First-principles data

Q: What does transition-state theory on optB88-vdW//r2SCAN+rVV10 give for Mo(CO)6 adsorbed on a full inhibitor layer of CF3COOH (bound by CF3COOH + OH* → C2O2F3* + H2O; 3.4 per nm²) on amorphous SiO2 with 4.1 OH per nm² (1.45 nm² cell) (remark: not checked against measurements; one patch of a glass that a learned potential made; the slab has a lower form; with estimated vibrations)?
A: The Arrhenius parameter Ea of molecular desorption at 250 °C is 0.63 eV, the lg(k_des/s⁻¹), molecular desorption, T = 150 °C is 8.9, the lg(k_des/s⁻¹), molecular desorption, T = 250 °C is 10.4 and the lg(k_des/s⁻¹), molecular desorption, T = 350 °C is 11.3.

Task: estimate the LAK on r2SCAN geometries result for an O atom (neighbours Ga at 1.84 Å (which has 4 O), In at 2.16 Å (3 O), In at 2.19 Å (6 O); 2.89 Å from the defect) at an O vacancy (charge +1; the missing O was bonded to 2 In and 1 Zn; nearest metals In at 2.1 Å, Zn at 2.5 Å, In at 2.5 Å, Ga at 3.1 Å and Ga at 3.6 Å) in low-density non-crystalline InGaZnO4 (mass density 4.75 g/cm³) (remark: a learned potential made the glass; this form is never the stable one in HSE06).
Answer: s-orbital spin population in the atom's PAW sphere 0.011 electrons and l = 1 projected spin population in the atom's PAW augmentation sphere 0.058 electrons

Q: What does ωB97M-V//ωB97X-D3(BJ) give for the gas-phase dissociation TaF5(CO)⁺ (rearranged) → TaF4(CO) + F⁺ (remark: not checked against measurements)?
A: The dissociation energy at 0 K is 11.89 eV.

Q: What does RPBE//r2SCAN+rVV10 give for the etch step *OH + *OH → *O + H2O(g) (H2O forming from OH and a neighbouring OH; once the site has reacted with 2 HF) on adsorbate-free MgO(100) (lateral cell size: 1.41 nm²) (remark: not checked against measurements; may include halogens' moves to other cations; other bonds change too; the initial surface may have a lower form)?
A: The reaction energy (to the separated products, at the best site found) is 0.16 eV.

Task: estimate the ωB97M-V//ωB97X-D3(BJ) result for the gas-phase dissociation BCl2(NMe2)⁻ → BCl2 + NMe2⁻ (remark: not checked against measurements; the ion is at best metastable; a dipole-bound anion wouldn't show in this basis).
Answer: dissociation energy at 0 K 4.27 eV

Task: estimate the LAK ΔSCF on r2SCAN geometries result for a Hf atom (bonded to 6 O at 1.95 to 2.74 Å and 1 F at 2.23 Å; bonded to the added F; 3.2 Å into the orthorhombic Hf0.5Zr0.5O2 from the electrode's outer plane that the polarization points away from) at F on O's site (1.9 Å into the orthorhombic Hf0.5Zr0.5O2 from the electrode's outer plane that the polarization points away from) in a stack of W(001)/orthorhombic Hf0.5Zr0.5O2/W(001) stack with 6.0 extra O atoms per nm² (remark: atoms' shifts narrowly missed their lab check; one small model of the interface; the stack has a lower, rebuilt form; the oxide's binding energies are probably too high).
Answer: Hf 4f binding energy relative to gas-phase HfF4 (solid referenced to the Fermi level, gas to the vacuum level) -8.43 eV

Task: estimate the HSE06 ΔSCF on r2SCAN geometries result for B on Si's site next to C on N's site in β-Si3N4 (P63/m) (charge 0, on the N site with 3 Si at 1.73 Å, atom: Si with 3 N at 1.72 to 1.74 Å and 1 C at 1.89 Å, 1.9 Å from the defect) (remark: such values missed their lab check; the frozen core may make Si's shifts 10 to 20% too large).
Answer: Si 2p BE shift vs. pristine crystal -0.31 eV

Task: estimate the r2SCAN+rVV10 result for a free-standing ZrO2 slab (parent phase: polar orthorhombic Pca21, orientation: (100), cation layers: 6) (ε_biaxial = +3%, bare slab, polar axis ∥ [001]) (remark: not checked against measurements; it may have no barrier to the lower form; only metastable).
Answer: average cation Bader charge in cation layer 1 (counted from the surface with the higher vacuum level) 2.60 e, average cation Bader charge in cation layer 2 (counted from the surface with the higher vacuum level) 2.66 e, average cation Bader charge in cation layer 3 (counted from the surface with the higher vacuum level) 2.68 e, average cation Bader charge in cation layer 4 (counted from the surface with the higher vacuum level) 2.69 e, average cation Bader charge in cation layer 5 (counted from the surface with the higher vacuum level) 2.68 e and average cation Bader charge in cation layer 6 (counted from the surface with the higher vacuum level) 2.58 e

Q: What does optB88-vdW//r2SCAN+rVV10 give for 1,3-diisopropylimidazol-2-ylidene adsorbed on amorphous Al2O3 with 7.2 OH/nm² (2.22 nm² periodic slab model) (remark: not checked against measurements; one patch of a glass that a learned potential made; the slab has a lower form)?
A: The energy of molecular adsorption, with negative values meaning bound is -2.28 eV.

Task: estimate the rev-vdW-DF2 result for SiI3CH3 adsorbed on Si-terminated ZrSi2(021) (axes c < a < b).
Answer: shortest I–Zr bond length between adsorbate and surface 3.25 angstrom, C–H bond length in the adsorbate 1.10 angstrom, C–Si bond length in the adsorbate 1.87 angstrom and maximum Si-I bond length within the adsorbate 2.51 angstrom

Q: What does B2GP-PLYP-D3(BJ)//ωB97X-D3(BJ) give for the gas-phase dissociative electron attachment e⁻ + SF5Br → SF4Br + F⁻ (remark: not checked against measurements; a species has a lower, rearranged form)?
A: The thermodynamic energy threshold E_thr at 0 K is 0.81 eV.

Task: estimate the scalar-relativistic r2SCAN result for an isolated system of one neutral nickel atom and one neutral platinum atom (in the lowest electronic state located).
Answer: highest occupied molecular orbital energy at a separation of 0.35 Å -5.30 eV, highest occupied molecular orbital energy at a separation of 0.4 Å -5.32 eV, highest occupied molecular orbital energy at a separation of 0.45 Å -5.31 eV, highest occupied molecular orbital energy at a separation of 0.5 Å -5.26 eV, highest occupied molecular orbital energy at a separation of 0.6 Å -5.70 eV and highest occupied molecular orbital energy at a separation of 0.7 Å -5.11 eV

Q: What does ωB97M-V//ωB97X-D3(BJ) give for the electron-capture-induced dissociation of vapor-phase Fe(O2CH) into O2CH and Fe⁻ (remark: not checked against measurements; unsure, as CCSD(T) disagrees; a ground state's spin is unsure)?
A: The thermodynamic energy threshold E_thr at 0 K is 3.49 eV.

Q: What does ωB97X-D3(BJ) give for gaseous Zr(OiPr)⁻ (triplet, anion of: isopropoxozirconium)?
A: The vibrational zero-point energy is 2.644 eV.

Q: What does HSE06 on r2SCAN+rVV10 geometries give for V_O at the 180° (010) domain wall in orthorhombic Pca2_1 Hf0.5Zr0.5O2 (with the tetragonal pattern kept and the polar layers in register, cations ordered in planes that alternate along c, at +1% biaxial strain across the polar axis, charge +2, defect at (0.25, 0.75, 0.25) of the non-polar parent's cell, 3-fold O site, one defect per 53 Å² of wall, wall moving with oxygen staying in its cation tetrahedron) (remark: not checked against measurements)?
A: The domain-wall motion barrier without the defect, for the same wall area is 0.206 eV.

Q: What does transition-state theory on optB88-vdW//r2SCAN+rVV10 give for tricarbonyl(trimethylenemethane)ruthenium adsorbed on a full inhibitor layer of butanal (bound by butanal → C4H7O* + ½ H2; 5.9 per nm²) on clean (110) surface of molybdenum (cell footprint 1.54 nm², gas pressure set to 10 Pa) (remark: not checked against measurements; with estimated vibrations)?
A: The log10 of the equilibrium fractional coverage by the intact molecule at 250 °C, ignoring reactions is -8.9.